MgBiSb₂ (P4/mmm) by r²SCAN+rVV10 → magnetization M 0.00 μB per atom
ScZr2C3 (P-3m1) by r2SCAN → formation enthalpy -0.78 eV per atom
ZrTi₂H₃ (R-3m) by r2SCAN → theoretical density 4.77 g/cm³, E_hull (compound itself excluded from the hull) 34 meV per atom, cohesive energy Ec 4.11 eV per atom, DOS(EF) 0.30 per eV per atom
NbRhP (Pnma) by r²SCANh → theoretical density 8.94 g/cm³